LAK predicts that B6O (space group R-3m, No. 166) ((0001) plane strained biaxially by -3%) has an electron effective mass of 0.32 m_0.